Formula	System	Theory	Remark	Ionization potential [eV]
ScIn<sub>2</sub>SbSe<sub>2</sub>Te<sub>4</sub>	two-dimensional (2D) nanosheet, at the lattice parameters of Bi<sub>2</sub>ScSbSe<sub>2</sub>Te<sub>4</sub>	PBE	doubtful	5.53
AlGa5Se6	sheet, +0.75% biaxial strain in its plane	HSE06@PBE	doubtful	6.20
Zr<sub>2</sub>S<sub>3</sub>Se	two-dimensional (2D) nanosheet	PBEsol	-	6.01
W<sub>2</sub>S<sub>3</sub>Se	two-dimensional (2D) nanosheet, uniaxial ε = +1.5% along the shortest lattice translation	PBE	doubtful	5.32
MoWSe<sub>4</sub>	two-dimensional (2D) nanosheet, biaxial strain ε<sub>∥</sub> = -1%	SCAN	-	5.37
indium monosulfide (InS)	two-dimensional (2D) nanosheet	HSE06@PBE	-	6.86
germanium selenide (GeSe)	two-dimensional (2D) nanosheet, biaxial strain ε<sub>∥</sub> = +1.6%	HSE06@PBE	-	4.69
GeSb<sub>2</sub>SeTe<sub>3</sub>	two-dimensional (2D) nanosheet, uniaxial ε = +0.5% along the shortest lattice translation	LDA	doubtful: the k-points may have missed a band edge, or a crossing of bands	5.26
In<sub>6</sub>TeS<sub>5</sub>	two-dimensional (2D) nanosheet, uniaxial ε = +1.5% along the shortest lattice translation	PBEsol	doubtful	6.27
molybdenum(VI) oxide (MoO<sub>3</sub>)	two-dimensional (2D) nanosheet	PBE+SOC	-	8.15
HfSSe	two-dimensional (2D) nanosheet	LDA	doubtful	5.84
Zn<sub>3</sub>CdO<sub>4</sub>	two-dimensional (2D) nanosheet	PBEsol	doubtful	5.30
Sn<sub>2</sub>SSe	two-dimensional (2D) nanosheet, at the lattice parameters of Ge<sub>2</sub>SSe	SCAN	-	4.33
SnGeSSe	two-dimensional (2D) nanosheet, uniaxial ε = +2% along the shortest lattice translation	PBEsol	-	4.75
WS2	sheet	PBE	-	5.71
PbSeO3	sheet	PBE0@PBE	-	7.19